{"formula": "olivine-type MgAl₂S₄", "case": "Mg on the Al site (Mg_Al), Wyckoff site 4a, (x, y, z) = (0, 0, 0), atomic chemical potentials minimizing the defect formation energy", "xc": "r²SCAN with HSE06 band edges", "remark": "further charges may be stable", "defect formation energy E^f for a mid-gap Fermi level [eV]": -0.17}
{"formula": "AgIn₅Se₈", "sg": "P4̄2m", "case": "Sr-on-Ag substitution (Sr_Ag), at the defect's most favorable μ limit", "xc": "r²SCAN+rVV10 with HSE06 band edges", "defect formation energy E^f for a mid-gap Fermi level [eV]": 1.07}
{"formula": "K₃Na₂SnP₃", "sg": "Cmce", "case": "Na on the K site (Na_K), 8f site at (0, 0.24, 0.18), most favorable growth conditions for the defect", "xc": "r²SCAN+rVV10 with HSE06 band edges", "defect formation energy E^f for a mid-gap Fermi level [eV]": 0.14}
{"formula": "CsRb₂CdH₅", "sg": "I4/mcm", "case": "Ba-on-Rb substitution (Ba_Rb), in equilibrium with the host's decomposition products", "xc": "r²SCAN with HSE06 band edges", "remark": "further charges may be stable", "defect formation energy E^f for a mid-gap Fermi level [eV]": 0.29}